DFT results

We ran r2SCAN+rVV10 on YAgMg in P-62m (remark: doubtful: it includes the strain energy of another functional's geometry) and found that its formation energy is -0.11 eV per atom.

We ran DFT-PBE on FeCoPtNi in Cm (remark: doubtful: it includes the strain energy of another functional's geometry) and found that its formation energy is -0.05 eV per atom.

When Nb3VC2N2 in P-6m2 is calculated with PET-MAD-S 1.6 (machine-learned potential), the formation energy is -0.83 eV per atom.

Experiment gives CdTe (cubic, F-43m) a formation enthalpy of -100.8 kJ/mol (298 K). When wurtzite CdTe in P63mc is calculated with PET-OMAD-S (machine-learned potential), the formation energy is -0.38 eV per atom.